BaSr3V4O12 [P4/mmm] | PBE+U | net magnetic moment μ: 0.00 Bohr magnetons per atom
CrFeNi2P2 [P-62m] | PBE | net magnetic moment μ: 0.58 Bohr magnetons per atom
Ni₃O₄Zn [R-3m], +2% biaxial strain in the (0001) plane | vdW-DF | net magnetic moment μ: 0.00 Bohr magnetons per atom
Mn₂O₆SnZr [R3] | LDA+U | net magnetic moment μ: 0.00 Bohr magnetons per atom
Sc₆Te₂Ti [P-62m], on the lattice of Sc6NiTe2 | PBEsol | net magnetic moment μ: 0.12 Bohr magnetons per atom
InSe₄V [P2/m], +3% shear strain between [001] and [010] | PBE+D3(BJ) | net magnetic moment μ: 0.07 Bohr magnetons per atom
Ag₂Cr₉O₁₉ [C2/m] | PBE+U | net magnetic moment μ: 0.60 Bohr magnetons per atom
CdCu₄MnSe₈Si₂ [Pm] | PBEsol | net magnetic moment μ: 0.31 Bohr magnetons per atom
CrO₄V [I4₁md] | PBE | net magnetic moment μ: 0.50 Bohr magnetons per atom
CoNiRu₂ [P-6m2] | PBE | net magnetic moment μ: 0.21 Bohr magnetons per atom
hexagonal FeSe | PBE | net magnetic moment μ: 0.00 Bohr magnetons per atom
CrHf₂N₅Nb₂ [I4/mmm], +2.4% biaxial strain in the (001) plane | LDA | net magnetic moment μ: 0.19 Bohr magnetons per atom